Calculated properties

When BaLaAg10 in Pmmm is calculated with DFT-PBE, the ΔE_f is -0.06 eV per atom.
We ran DFT (LDA) on ZrSe2 in P42/nmc and found that its ΔE_f is -1.14 eV per atom.
When SrMgS2 in P4/mmm is calculated with MACE-MPA-0 (machine-learned potential), the ΔE_f is -1.60 eV per atom.
We ran PW91 on ZnCdSn2O6 in Cm (remark: doubtful: it includes the strain energy of another functional's geometry) and found that its ΔE_f is -1.42 eV per atom.
When La₂Cl₃I₃ in Amm2, orthorhombic is calculated with optB88-vdW, the ΔE_f is -2.32 eV per atom.
We ran PBE+U on NaSbV₂O₆ in P4mm, tetragonal and found that its ΔE_f is -2.27 eV per atom.
When Cd₄Hg₂S₃Se₃ in P3̄m1, trigonal is calculated with DFT-r2SCAN, the ΔE_f is -0.45 eV per atom.
When VAlS₃ in R32, rhombohedral is calculated with LAK (remark: doubtful: it includes the strain energy of another functional's geometry), the ΔE_f is -1.17 eV per atom.
We ran DFT-PBE on Nb₃Ga in Pm3̄m, cubic and found that its ΔE_f is -0.13 eV per atom.
When BaSrHf₂O₆ in Fm3̄m, cubic is calculated with DFT-PBEsol, the ΔE_f is -3.48 eV per atom.
When Al₂PAs in R3m, rhombohedral is calculated with DFT-PBEsol, the ΔE_f is -0.50 eV per atom.
When Sr₂SnTiO₆ in P4/mmm, tetragonal (P4/mmm before relaxation) is calculated with DFT-PBEsol, the ΔE_f is -2.77 eV per atom.
When PtP₂ in C2/c, monoclinic is calculated with DFT-PBE, the ΔE_f is -0.61 eV per atom.
When Cd₄SiS₆ in Cc, monoclinic is calculated with DFT-PBEsol, the ΔE_f is -0.66 eV per atom.
We ran DFT-r2SCAN on Cs2Ca2Cl3Br3 in Pmm2 and found that its ΔE_f is -2.49 eV per atom.
When rock-salt LaSe in Fm3̄m, cubic is calculated with DFT-PBEsol, the ΔE_f is -2.03 eV per atom. Experimentally, LaSe (Fm-3m) has a formation enthalpy of -398.5 kJ/mol, or -2.065 eV/atom (298.15 K, derived from measured atomisation enthalpy, Knudsen effusion mass spectrometry).